1. ScBiSe2Te in R3m: PBE+D3(BJ) (remark: doubtful) mean electron mass 0.62 m_e
2. Na2Si2Se5 in Cmcm, (100) in-plane biaxial strain of -1.5%: DFT (PBEsol) (remark: doubtful) mean electron mass 0.70 m_e
3. Ge2SiN4 in Cc, under 8 GPa: DFT (PBE) mean electron mass 0.34 m_e
4. In4TeSe2S in P3m1: PBE+D3(BJ) (remark: doubtful: the gap is so narrow that the bands may be inverted) mean electron mass 0.06 m_e
5. α-quartz SiO2 in P3221: DFT (PBE) mean electron mass 1.37 m_e; vs measured: SiO2 (amorphous): electron mass 0.5 m_e (film, tunnelling effective mass, thermally grown thin oxide, Fowler-Nordheim tunnelling)
6. InGaAl2N4 in P-42m: PBE+D3(BJ) mean electron mass 0.21 m_e
7. Ga3Al2N5 in R3m, biaxially strained by +1.5% in the (0001) plane, cell otherwise fixed: r2SCAN+rVV10 mean electron mass 0.22 m_e
8. Pb2GeSiO8 in Cmm2: DFT (r2SCAN) (remark: doubtful: the gap is so narrow that the bands may be inverted) mean electron mass 0.15 m_e
9. Mo4SSe7 in Pm: DFT (LDA) (remark: doubtful) mean electron mass 0.63 m_e
10. YInAlN3 in P3m1, (0001) in-plane biaxial strain of -2%: DFT (PBEsol) mean electron mass 0.42 m_e
11. Li4ScNbN4 in P2/m: DFT (PBEsol) mean electron mass 0.58 m_e
12. Al5InGa2Sb2As6 in Pm: DFT (PBEsol) mean electron mass 0.07 m_e
13. Li2TaNbO6 in C2, uniaxially strained by +3% along [001]: DFT (PBEsol) (remark: doubtful) mean electron mass 3.27 m_e
14. ScIn2GaO6 in R3, (0001) in-plane biaxial strain of -1%: DFT (PBE) mean electron mass 0.27 m_e
15. double perovskite Rb2AgSbCl6, (111) in-plane biaxial strain of +2.4%: r2SCAN+D3(BJ) mean electron mass 0.37 m_e
16. NaBiTi2O6 in R3: DFT (r2SCAN) mean electron mass 1.52 m_e
17. ScGaO3 in R32: vdW-DF-cx mean electron mass 0.43 m_e
18. beta-P4S5, shear strain of +3.6% between the [100] and [010] directions: PBEsol+D3(BJ) (remark: doubtful) mean electron mass 0.78 m_e
19. cubic perovskite CaHfO3 in Pm-3m, at 6 GPa: DFT (r2SCAN) mean electron mass 0.50 m_e
20. LaYO3 in P-3m1: rVV10 mean electron mass 1.04 m_e
21. GeBiSb3S7 in P3m1: r2SCAN+rVV10 mean electron mass 0.23 m_e
22. CsAgF2 in P4/mmm: DFT (PBEsol) mean electron mass 0.42 m_e
23. Al5Sb3Bi2 in R3m: DFT (PBE) mean electron mass 0.03 m_e
24. Ge2PBr, sheet, -1.2% uniaxial strain along a shortest lattice vector: DFT (PBE) mean electron mass 0.52 m_e